Calculated properties

| formula | symmetry | system | theory | mean outward shift of the defect site's first shell of neighbours [Å] | largest shift of a host atom [Å] |
|---|---|---|---|---|---|
| Zn₄Ir₂Ca | I4/mmm, no. 139 | V_Ir⁰, 28-site supercell | r²SCAN | -0.014 | 0.051 |
| Al₄Ni₂HfY | Amm2, no. 38 | V_Y⁰, 32-site supercell | r²SCAN | -0.080 | 0.153 |
| CaYAgS3 | P21/m | neutral Ca-on-Y antisite, 24-atom cell | r²SCAN | 0.030 | 0.156 |
| Pb5CdS3Se3 | Pmm2 | neutral Pb vacancy (site 4 of 5), 24-atom cell | r²SCAN | 0.152 | 0.299 |